Simulation summary

We ran PBE0-D3(BJ)/SMD//B3LYP-D4 on the aqueous cleavage of the Si-N bond of Si(OH)3-NHSi(NH2)3 (a cluster model of silicon nitride) by HF with H3O⁺ (3 further explicit waters, etchant at 1 mol/L, its parts already together, an alternative to the lowest path found, associative path) (remark: this method missed its lab check; ωB97M-V's Si-N barriers are far below those from measured etch rates) and found that its ΔG‡(25 °C, largest rise from reactants or any earlier minimum) is 59.1 kJ/mol.
We ran LC-ωPBE-D3(BJ)/SMD//B3LYP-D4 on the reaction of H3PO4(aq) with the low-k SiOCH model cluster Si(CH3)(OH)2-OSiH3 that cleaves the Si–O bond (2 further explicit waters, etchant at 1 mol/L, an alternative to the lowest path found, associative path) (remark: this method missed its lab check) and found that its ΔG‡(25 °C, largest rise from reactants or any earlier minimum) is 76.9 kJ/mol.
When HO2⁻ attack on the Ti-N bond of Ti(OH)3-NHTi(OH)3 in water, with the O-O bond of HO2⁻ kept intact (cluster model of an oxidised Ti nitride surface) (3 further explicit waters, etchant at 1 mol/L, a path on which the metal first binds the new group) is calculated with PBE0-D3(BJ)/SMD//B3LYP-D4 (remark: this method missed its lab check; the metal has fewer neighbors than in many solids, so may react far more easily than its film; the metal may hold too few waters; ωB97M-V's barriers on metals are below measured ones; forms with a further bridge, which can be much lower, were left out), the ΔG‡(25 °C, largest rise from reactants or any earlier minimum) is 23.6 kJ/mol and the log10 of the pseudo-first-order Eyring rate constant per bond in s⁻¹ at 25 °C and 1 mol/L etchant is 8.7.
When the aqueous cleavage of the Ge-O bond of Ge(OH)3-OGe(OH)3 (a cluster model of GeO2) by OH⁻ (4 further explicit waters, etchant at 1 mol/L, associative path) is calculated with LC-ωPBE-D3(BJ)/SMD//B3LYP-D4 (remark: this method missed its lab check), the ΔG‡(25 °C, largest rise from reactants or any earlier minimum) is 35.9 kJ/mol and the log10 of the pseudo-first-order Eyring rate constant per bond in s⁻¹ at 25 °C and 1 mol/L etchant is 6.5.
We ran ωB97M-V/C-PCM//B3LYP-D4 on the aqueous cleavage of the Si-Sb bond of SiH2(OH)-SbH2 (a cluster model of antimony-doped silicon) by water (helped by NH3) (3 further explicit waters, etchant at 1 mol/L, associative path) (remark: this method missed its lab check) and found that its ΔG‡(25 °C, largest rise from reactants or any earlier minimum) is 49.6 kJ/mol and its log10 of the pseudo-first-order Eyring rate constant per bond in s⁻¹ at 25 °C and 1 mol/L etchant is 4.1.
We ran LC-ωPBE-D3(BJ)/SMD//B3LYP-D4 on the aqueous cleavage of the Hf-O bond of Hf(OSiH3)2(OH)-OSiH3 (a cluster model of a silicate of Hf) by OH⁻ (3 further explicit waters, etchant at 1 mol/L, hydrolysis) (remark: this method missed its lab check; the metal has fewer neighbors than in many solids, so may react far more easily than its film; the metal may hold too few waters; ωB97M-V's barriers on metals are below measured ones; forms with a further bridge, which can be much lower, were left out) and found that its ΔG‡(25 °C, largest rise from reactants or any earlier minimum) is 56.9 kJ/mol and its log10 of the pseudo-first-order Eyring rate constant per bond in s⁻¹ at 25 °C and 1 mol/L etchant is 2.8.
When HF2⁻-mediated Si–Si scission of SiH3-SiH3 (a cluster representing silicon) in aqueous medium (4 further explicit waters, etchant at 1 mol/L, an alternative to the lowest path found, associative path) is calculated with LC-ωPBE-D3(BJ)/SMD//B3LYP-D4 (remark: this method missed its lab check), the ΔG‡(25 °C, largest rise from reactants or any earlier minimum) is 108.4 kJ/mol.
We ran r²SCAN-D4/SMD//B3LYP-D4 on the reaction of the HF2⁻ anion with Hf(OH)3–OHf(OH)3 (model compound for HfO2) that cleaves the Hf–O linkage in water (4 further explicit waters, etchant at 1 mol/L, a path on which the metal first binds the new group) (remark: this method missed its lab check; the metal has fewer neighbors than in many solids, so may react far more easily than its film; the metal may hold too few waters; ωB97M-V's barriers on metals are below measured ones; forms with a further bridge, which can be much lower, were left out) and found that its ΔG‡(25 °C, largest rise from reactants or any earlier minimum) is 49.9 kJ/mol and its log10 of the pseudo-first-order Eyring rate constant per bond in s⁻¹ at 25 °C and 1 mol/L etchant is 4.1.
When the aqueous In(NH2)2(NH3)-NHIn(NH2)2(NH3) + HF + H3O⁺ reaction (In–N cleavage, InN cluster model) (3 further explicit waters, etchant at 1 mol/L, its parts already together, a path on which the metal first binds the new group) is calculated with r²SCAN-D4/SMD//B3LYP-D4 (remark: this method missed its lab check; the metal has fewer neighbors than in many solids, so may react far more easily than its film; the metal may hold too few waters; ωB97M-V's barriers on metals are below measured ones; forms with a further bridge, which can be much lower, were left out), the ΔG‡(25 °C, largest rise from reactants or any earlier minimum) is 83.5 kJ/mol and the log10(k_Eyring/s⁻¹) per bond at 25 °C with 1 mol/L pre-associated etchant is -1.8.
We ran ωB97M-V/SMD//B3LYP-D4 on Si–O bond cleavage in SiF3-OHf(OH)3 (hafnium silicate cluster model) by HF with H3O⁺ in aqueous solution (3 further explicit waters, etchant at 1 mol/L, its parts already together, associative path) (remark: this method missed its lab check; the metal has fewer neighbors than in many solids, so may react far more easily than its film; the metal may hold too few waters; forms with a further bridge, which can be much lower, were left out) and found that its ΔG‡(25 °C, largest rise from reactants or any earlier minimum) is 37.1 kJ/mol and its log10(k_Eyring/s⁻¹) per bond at 25 °C with 1 mol/L pre-associated etchant is 6.3.
We ran ωB97M-V/C-PCM//B3LYP-D4 on the Si-C bond-breaking step in the wet etch of Si(OH)F2-CH3 (low-k organosilicate glass cluster model) by aqueous F⁻ with NH4⁺ (3 further explicit waters, etchant at 1 mol/L, its parts already together, associative path) (remark: this method missed its lab check) and found that its ΔG‡(25 °C, largest rise from reactants or any earlier minimum) is 149.3 kJ/mol and its log10(k_Eyring/s⁻¹) per bond at 25 °C with 1 mol/L pre-associated etchant is -13.4.
When the aqueous oxidation of the Si-H bond of SiH2(CH3)-H (a cluster model of hydrogen-rich SiC or SiCO) by H2O2 (3 further explicit waters, etchant at 1 mol/L, one-step oxidation) is calculated with LC-ωPBE-D3(BJ)/SMD//B3LYP-D4 (remark: this method missed its lab check), the ΔG‡(25 °C, largest rise from reactants or any earlier minimum) is 162.2 kJ/mol and the log10 of the pseudo-first-order Eyring rate constant per bond in s⁻¹ at 25 °C and 1 mol/L etchant is -15.6.
We ran PBE0-D3(BJ)/SMD//B3LYP-D4 on the aqueous cleavage of the Si-H bond of Si(CH3)3-H (a cluster model of hydrogen-rich SiC or SiCO) by HF (3 further explicit waters, etchant at 1 mol/L, direct path with no adduct) (remark: this method missed its lab check) and found that its ΔG‡(25 °C, largest rise from reactants or any earlier minimum) is 128.3 kJ/mol and its log10 of the pseudo-first-order Eyring rate constant per bond in s⁻¹ at 25 °C and 1 mol/L etchant is -9.7.
We ran PBE0-D3(BJ)/SMD//B3LYP-D4 on the aqueous cleavage of the Si-B bond of SiH2(OH)-BH3⁻ (a cluster model of boron-doped silicon) by acid hydrolysis with H3O⁺ (3 further explicit waters, etchant at 1 mol/L, direct path with no adduct) (remark: this method missed its lab check; probably too high, as the hydronium must stay beside the bond) and found that its ΔG‡(25 °C, largest rise from reactants or any earlier minimum) is 63.2 kJ/mol and its log10 of the pseudo-first-order Eyring rate constant per bond in s⁻¹ at 25 °C and 1 mol/L etchant is 1.7.
When the aqueous cleavage of the Ta-O bond of TaO(OH)2-OTaO(OH)2 (a cluster model of Ta2O5) by HF2⁻ (6 further explicit waters, etchant at 1 mol/L, a path on which the metal first binds the new group) is calculated with ωB97M-V/SMD//B3LYP-D4 (remark: this method missed its lab check; rough, as its top isn't a saddle; the metal has fewer neighbors than in many solids, so may react far more easily than its film; the metal may hold too few waters; ωB97M-V's barriers on metals are below measured ones; forms with a further bridge, which can be much lower, were left out), the ΔG‡(25 °C, largest rise from reactants or any earlier minimum) is 67.8 kJ/mol and the log10 of the pseudo-first-order Eyring rate constant per bond in s⁻¹ at 25 °C and 1 mol/L etchant is 0.9.
We ran ωB97M-V/SMD//B3LYP-D4 on the aqueous cleavage of the Si-N bond of SiF3-NHSi(CH3)3 (a cluster model of SiCN) by water (helped by H3PO4) (3 further explicit waters, etchant at 1 mol/L, an alternative to the lowest path found, associative path) (remark: this method missed its lab check; ωB97M-V's Si-N barriers are far below those from measured etch rates) and found that its ΔG‡(25 °C, largest rise from reactants or any earlier minimum) is 60.3 kJ/mol.